DFT results

[r2SCAN with HSE06 band edges] α-FeSi2 on 6H-SiC(000-1) (remark: this method failed its lab check): Schottky barrier to the conduction band = 0.91 eV, Schottky barrier to the valence band = 1.99 eV
[HSE06 hybrid DFT] C49-TiSi2(010)/Si(001):B_Si, interface site, impurity sheet density 1.69×10¹⁴ cm⁻² (remark: another sort of site lies lower; an idealized interface; the same calculation in r2SCAN failed its lab check): Schottky barrier height change for electrons relative to the clean interface = 0.42 eV
[r2SCAN+rVV10 with HSE06 band edges] Hf2N2S(0001) [P-3m1]/Ge(111) [Fd-3m]: VBM of the film relative to the substrate = -1.47 eV, CBM of the film relative to the substrate = -0.39 eV
[r2SCAN with HSE06 band edges] a-HfO2 with a SrV overlayer (remark: a learned potential made the glass; doubtful): Schottky barrier to the valence band = 4.56 eV